{"compound": "monoclinic TiSn3S4Te2Se2", "space_group": "C2/m, no. 12", "method": "r2SCAN meta-GGA", "density of states within about 0.4 eV of the Fermi energy [states/eV per atom]": 0.241, "energy relative to the composition-weighted average of TiSn3S4Te4 and TiSn3S4Se4 in their C2/m forms [meV atom⁻¹]": -1.371}
{"compound": "hexagonal W2MoN3", "space_group": "P-6m2, no. 187", "system": "neutral Mo vacancy (VMo), calculated in a cell of 24 atoms", "method": "DFT (PBE)", "density of states within about 0.4 eV of the Fermi energy [states/eV per atom]": 0.453}